DFT results

orthorhombic La2IrGe3 (Fmmm), iridium-site palladium, 1 in every 4 substituted by vdW-DF-cx (remark: doubtful: it includes the strain energy of another functional's geometry) => substitution energy -0.50 eV
Rb2NaRuF6 (Fm-3m), neutral F vacancy, 30-atom cell by DFT-PBEsol => mean outward shift of the defect site's first shell of neighbours -0.015 Å, largest shift of a host atom 0.125 Å
YMn2Al2C (P4/mmm) by AM05 => density of states within about 0.4 eV of the Fermi level 0.556 states/eV per atom, spin polarisation near the Fermi level -16.11 %, largest spin moment on one atom 1.144 μB
Rb2Sb2SSe3 (P1), Cl substituting for Se (site 2 of 3), 1 in 12 by DFT-PBEsol => net spin moment of the cell 1 μB, largest spin moment on one atom 0.273 μB
SrO4Cl2, neutral missing strontium atom in a sheet, 28-atom simulation cell by SCAN => net spin moment of the cell 2 μB, largest spin moment on one atom 0.085 μB
trigonal ditantalum carbide (10-10) surface (P-31m), film thickness 17.1 Å by DFT-r2SCAN => work function 3.48 eV
monoclinic PtTa2S4Se2 (C2/m), 2D form, 1L nanosheet by r²SCAN+D3(BJ) => calculated band gap 0.00 eV
Ti3InAl2 (P4/mmm), (110) surface, 8.1 Å film by r²SCAN+SOC => work function 4.11 eV